Computed values

Co occupying Sc sites at the coincidence-lattice interface of Al₃Sc(111) against N-terminated TiN(111), interfacial solute density of one atom per 0.87 nm², 1:4 surface cells in coincidence at 0°, TiN side strained by -3.4% and -3.4% by DFT (PBEsol) (remark: not checked against measurements; an idealized interface, with no sites tried inside the TiN; the solute relaxes over 1 Å off that site) → segregation energy at the most stable site, relative to a substitutional site in bulk Al₃Sc (negative = favorable segregation) -0.37 eV
pristine MgO (100) facet, C atom (bonded to 3 H and N; one of 8 alike) of intact adsorbed Hf(NMe2)4, at a coverage of 0.71/nm² by PBEsol ΔSCF on r²SCAN+rVV10 geometries (remark: not checked against measurements) → C 1s binding-energy shift relative to gas-phase Hf(NMe2)4 (C bonded to 3 H and N), averaged over 8 atoms of this kind -0.92 eV
N replacing O, with added H, close to the interface of the a-SiO₂/a-InGaZnO₄ heterostructure, model no. 2, 3.5 Å deep in a-InGaZnO₄, measured from interface 2 by HSE06 hybrid DFT (remark: one site in one model; includes a wider rearrangement of the stack; the passivant doesn't stay bonded at the defect; not checked against measurements) → E_bind of H (isolated-atom reference, positive = stable against loss of the atom), same charge +2 with and without the atom 4.02 eV, E_bind of H (isolated-atom reference, positive = stable against loss of the atom), same charge +1 with and without the atom 4.82 eV
diffusion of the interstitial B along the coincidence interface of C54 TiSi2(001) with Si-terminated 3C-SiC(111), surface unit cell ratio 3:7, rotation angle 10.7°, SiC strain 1.6% and 1%, axis convention a < b < c by RPBE (remark: the same calculation in r2SCAN missed its lab check; an idealized interface) → defect segregation energy with respect to bulk TiSi₂ (negative = bound) -0.44 eV
hydroxylated ZrO₂(1̄11) of the monoclinic phase, with 4.5 bridging OH groups per nm², reaction O-H* + Zr(OMe)4 → O-Zr(OMe)3* + MeOH (first ligand exchange), computational cell spanning 1.33 nm^2 by r²SCAN+rVV10 (remark: this method missed its lab check on barriers) → barrier height ΔE‡ referenced to the adsorbed reactant state 0.71 eV, barrier height measured from the separated reactants -3.39 eV, ΔE‡_rev (adsorbed products → TS) 0.10 eV, overall activation energy (maximum energy increase from any state to any later state, including desorption) 1.28 eV
hydroxylated α-cristobalite SiO₂(101) (single silanols, 4.9 OH/nm²), band of the O-H stretch of hydrogen-bonded OH bonded to Hf (one mode per cell) at the reacting site after the step O-Hf(C5H5)2Cl* + H2O → O-Hf(C5H5)2(OH)* + HCl (earlier: HfCp2Cl2 binds at O-H and loses Cl as HCl), slab model with a cell area of 1.6 nm² by rev-vdW-DF2 (remark: the product may have lower forms) → d_avg of the bonds involved in the stretching mode 0.978 Å
migration of Au atoms through the bulk rhodium lattice by r2SCAN meta-GGA (remark: this method missed its lab check) → sum of migration energy and any defect formation energy 3.44 eV
the gas-phase abstraction Ir(acac)(CO)2 + O → Ir(CH3C(O)CHC(CH2)O)(CO)2 + OH, acac: acetylacetonate by ωB97X-D3(BJ) → length of the reacting C–H bond in the first reactant 1.10 Å, MBO of the reacting C–H bond in reactant 1 0.95, q_Hirshfeld(Ir) in the first reactant 0.09 e, Hirshfeld charge of the reaction-site C atom in the first reactant -0.11 e
amorphous ternary oxide containing indium and gallium in a mole ratio of 1 to 5, O atom (bonded to 1 In and 2 Ga; 3.37 Å from the defect) at interstitial H (charge +1; as a hydroxyl; nearest metals Ga at 2.4 Å, Ga at 2.5 Å, Ga at 2.6 Å, In at 2.8 Å and Ga at 2.8 Å) by r2SCAN meta-GGA (remark: such values missed their lab check; a learned potential made the glass) → ¹⁷O NMR quadrupolar coupling parameter C_Q -4.83 MHz, EFG asymmetry parameter η 0.72
isolated In adatom on Co(0001) at an A step (square microfacet) by transition-state theory on RPBE (remark: the same calculation in r2SCAN+rVV10 missed its lab check on barriers; only a scale, as the barrier is under 3 kT) → per-path rate constant for adatom hopping on the terrace at 25 °C 3.5e+11 s⁻¹, per-path rate constant for adatom hopping on the terrace at 100 °C 3.8e+11 s⁻¹, per-path rate constant for adatom hopping on the terrace at 250 °C 4.1e+11 s⁻¹, per-path rate constant for adatom hopping on the terrace at 400 °C 4.4e+11 s⁻¹
interstitial H in amorphous In-Mg-O with an In/Mg atomic ratio of 5/1, mean of the values at the individual sites by r²SCAN + transition-state theory (remark: a learned potential made the glass; not checked against measurements; leaves out hops that are too fast for the theory, which lowers the mean) → log10 k_hop(400 °C) in s⁻¹, minimum-E_a H⁺ transfer to a neighbouring O, defect charge +1 9.1
hydroxylated (1̄11)-oriented monoclinic HfO₂ surface with 2.3 × 10¹⁴ terminal and 2.3 × 10¹⁴ bridging OH per cm², band of the Hf-O stretch of OH bonded to two Hf (mixed with the bend of OH bonded to two Hf; one mode per cell) at the reacting site after the step (O)2HfCl2* + H2O → (O)2HfCl(OH)* + HCl (earlier: HfCl4 binds at O-H and loses Cl as HCl, then the grafted group loses Cl as HCl to another O-H), slab model with a cell area of 1.3 nm² by rev-vdW-DF2 (remark: the product may have lower forms) → d_avg of the bonds involved in the stretching mode 2.040 Å